Simulation summary

| Crystal | Space group | Case | Method | Result |
|---|---|---|---|---|
| orthorhombic Cs2AuBi | Cmcm | - | DD-r2SCANH | computed band gap 1.6 eV |
| trigonal In2Ga2PSb3 | P3m1 | -2.4% isotropic strain within the (0001) plane | DFT-PBEsol | volume 28 Å³ per atom |